Task: estimate the r2SCAN on r2SCAN+rVV10 geometries result for one Cl2 molecule in a-SiO2 with OH:Si = 1:6 (Si36O75H6 cell) (at one cell's lowest site, centred 3.03 Å from the nearest atom of the undisturbed glass, closest contact Cl to H 2.29 Å) (remark: not checked against measurements; the glass is a bond-switching model).
Answer: ΔE_sol (free gas → dissolved state, negative if exothermic) -0.20 eV

Task: estimate the RPBE//rev-vdW-DF2 result for the reaction Cu(hfac)(cod)* → Cu(CF3C(O)CC(CF3)O)(cod)* + H* on Al-terminated θ-CuAl2(001) precovered with 13.7 H per nm² (1.83 nm² cell, cod: 1,5-cyclooctadiene, hfac: hexafluoroacetylacetonate) (remark: the surface itself rearranges; the layer rearranges into a higher form than its reference, and a lower one may exist; may include a further rebuilding of the surface).
Answer: TS energy vs. gas-phase reactant 3.21 eV

Q: What does optB88-vdW on rev-vdW-DF2 geometries give for an ordered monolayer of the thiol C10H5F17S (R-SH → RS* + H*, R = 1H,1H,2H,2H-perfluorodecyl, H* on a surface anion) on bare AlN(10-10) (2.59 molecules per nm², 2 per cell) (remark: this kind of calculation missed its lab check; such changes were mostly too negative; a packing with broken molecules is lower, so the layer may not last)?
A: The surface-dipole contribution to the work function change on coating (vacuum-level step, no band bending) is -0.04 eV.

Q: What does DFT (r2SCAN) give for an O atom (bonded to 1 In and 2 Ga; 3.93 Å from the defect) at an O vacancy holding two H (charge 0; as two H on metals; the missing O was bonded to 1 In and 2 Ga; nearest metals Ga at 2.0 Å, In at 2.1 Å, Ga at 2.5 Å, In at 3.0 Å and Ga at 3.4 Å) in amorphous 2:3:1 indium-gallium-zinc oxide (remark: such values missed their lab check; a learned potential made the glass)?
A: The ¹⁷O C_Q is 5.24 MHz and the quadrupolar asymmetry parameter η_Q is 0.44.

Task: estimate the LAK on r2SCAN geometries result for a Ga atom (bonded to 4 O; 3.28 Å from the defect) at an O vacancy (charge +2; the missing O was bonded to 2 Ga and 1 Zn; nearest metals Ga at 2.1 Å, Ga at 2.5 Å, Zn at 2.6 Å, Ga at 2.9 Å and Ga at 3.3 Å) in gallium zinc oxide (amorphous, 5 Ga per 1 Zn) (remark: such values missed their lab check; a learned potential made the glass; includes a lasting rearrangement of the glass).
Answer: ⁷¹Ga NMR quadrupolar coupling parameter C_Q 18.2 MHz

Q: What does DD-PBE0 give for interstitial O in amorphous InGaZnO4 of low density (5.53 g/cm³) (at a site where it rests at charge 0 as a peroxide ion, with O bonded to Ga at 1.87 Å, Zn at 1.95 Å, and O bonded to Zn at 1.96 Å, Zn at 2.19 Å) (remark: a learned potential made the glass; not checked against measurements, and a related check on crystals missed; a single hole may be bound too weakly; one site in one model; includes a lasting rearrangement of the glass)?
A: The (0/−) CTL below the CBM is 1.91 eV and the (0/−) CTL above the VBM is 1.81 eV.

Q: What does r2SCAN+rVV10 give for a polar Pca2_1 HfO2(001) slab between the W faces of two WN(0001) electrodes shorted together (8 cation planes thick, NiAs-type WN strained to fit the film, abrupt single-domain model, polarization counted from cubic fluorite) (remark: not checked against measurements; the electrode is strained by up to 6.7%)?
A: The electric field across the film thickness (negative when opposing the polarisation) is 2.9 MV/cm.

Task: estimate the DFT (r2SCAN) result for vacancy-mediated migration of Bi in WC (tungsten carbide) in P-6m2 (on C's site, paired with a vacancy of C) (remark: not checked against measurements; activation energies built on it missed their lab check).
Answer: activation energy for migration within the (001) plane 4.34 eV, E_m (3D), upper bound 5.50 eV and E_saddle,max (solute hops) − E_min (solute–vacancy pair) 4.34 eV